formula	symmetry	theory	result
tetragonal CsRbF4	I41/amd	r2SCAN	ρ 4.231 g cm⁻³; average nearest-neighbor distance 2.245 angstrom; cell length a 7.993 angstrom; lattice parameter c 14.47 angstrom
Ge3Si6C	R3m	PET-OMAD-S (machine-learned potential)	volume 19 Å^3/atom